With HSE06+D3, we obtain for C₇BrF₄N [Pna2₁, no. 33] (under 2 GPa) a calculated direct band gap of 4.158 eV and a m_h* (harmonic average over directions) of 2.374 m_0. With r²SCAN+rVV10, we obtain for ScGa₂AlN₄ [Pm, no. 6] (under 2 GPa) (remark: doubtful) a m_h* (harmonic average over directions) of 0.655 m_0. Calculations on LaAlSe₂ [Cm, no. 8] (under 1.5 GPa) with MS2 yield an optical absorption threshold at 10 per micron of 1.431 eV, a reflectance (589 nm) of 43.72 %, an index of refraction at 589 nm of 4.083, an extinction coefficient at 589 nm of 1.784, an index of refraction at 193 nm of 1.916 and an extinction coefficient at 193 nm of 2.270. Calculations on D019 Fe₃Ga (uniaxial [0001] strain of +2%, laterally clamped) with TASK yield a magnetic moment per atom of 1.91 μ_B/atom. Calculations on CB₄Cl₆O [R3m, no. 160] with r²SCAN+D3(BJ) yield a calculated direct band gap of 4.561 eV. With TPSS, we obtain for Sc₂Au [I4/mmm, no. 139] a calculated band gap of 0.00 eV. Calculations on PdAs₂F₁₂ [P1̄, no. 2] with rev-vdW-DF2 yield a calculated direct band gap of 0.590 eV. Calculations on BaScCuSe₃ [Cmcm, no. 63] with DFT-r2SCAN yield a conduction-band effective mass of 0.68 m_0. Calculations on SrMg₆Zn₄ [P6̄m2, no. 187] with vdW-DF-C09 yield a DOS within ~0.4 eV of E_F of 0.373 states/eV per atom. Calculations on BaCdO₂ [P3₁21, no. 152] with DFT-PBEsol (remark: doubtful) yield a m_h* (harmonic average over directions) of 4.638 m_0. Calculations on Ga₂PAs [P4̄m2, no. 115] (at the lattice parameters of In₂PAs) with GFN1-xTB (tight binding) yield a lowest ω_opt(Γ) (< 0 if imaginary) of 81.93 cm⁻¹. Calculations on titanium(II) selenide (TiSe) [Pnma, no. 62] with GAM yield a reflectance (589 nm) of 46.74 %, an index of refraction at 589 nm of 2.952, an extinction coefficient at 589 nm of 2.560, an index of refraction at 193 nm of 1.396 and an extinction coefficient at 193 nm of 2.264.